Crystal	Symmetry	Functional	Modulus of elasticity in shear [GPa]	Tensile modulus [GPa]
AlAs5Ga4	I-4	r²SCAN	47	116
CoGeMn	P63mc	r²SCAN	60	157
Ba3Ge2Sn4	P-3m1	r²SCAN	24	59
Ti5O8	P1	r2SCAN+U	49	130
Ca2Co12P7	P-6	r²SCAN	110	275
Sn4Ge	Imma	r²SCAN	28	69
Cs5Ge2TeS6	P21/c	r²SCAN	6	16
Fe4Pd3Pt9	R3m	r²SCAN	90	239
CuFeSc2O5	Pna21	r2SCAN+U	64	169
CaSn8	P-3m1	r²SCAN	23	58
AsInTeZn	R3m	r2SCAN+rVV10	26	67
Cu2MnSnO4	P2/m	r2SCAN+U	40	109
CrSn4Ti	P6222	r²SCAN	39	99
Li2MoO6Tc	R3	r2SCAN+U	100	244
FeMoPt2	I4/mmm	r²SCAN	116	300
As2Cu15O20	C2/m	r²SCAN	34	95